| Crystal | Symmetry | Case | Functional | Calculated direct band gap [eV] |
|---|---|---|---|---|
| CdHg2Zn2S5(11-20) surface | R3m | t_film = 6.0 Å | HSE06 hybrid DFT | 2.481 |
| In4S3Se3 | C2 | (100) surface, 14.7 Å film | HSE06 hybrid DFT | 1.174 |
| Sn2Ge3Se2Te3(11-20) surface | R3m | t_film = 6.3 Å | rMS-RPBEl | 0.854 |
| BaSrCdAs2 | Cmc21 | (100) surface, 4.5 Å film | HSE06 hybrid DFT | 1.357 |